First-principles data

According to AM05+U, BaSrCuSi₂O₇ (P2₁) (remark: doubtful: it includes the strain energy of another functional's geometry) has an excess enthalpy over a mechanical mixture of P-421m Ba₂CuSi₂O₇ and P-421m Sr₂CuSi₂O₇ of 0.108 meV/atom.